Ca1 Pd5 [P6/mmm, no. 191] by SevenNet-0 (machine-learned potential) (remark: without LO-TO splitting) => top zone-centre optical mode 252 cm-1
Al3 La2 O9 Sc1 [Cmmm, no. 65] by MACE-MPA-0 (machine-learned potential) (remark: without LO-TO splitting) => top zone-centre optical mode 775 cm-1